{"compound": "GdYAl4", "space_group": "F-43m", "system": "(331) surface", "method": "r2SCAN", "surface energy γ [J m⁻²]": 1.41}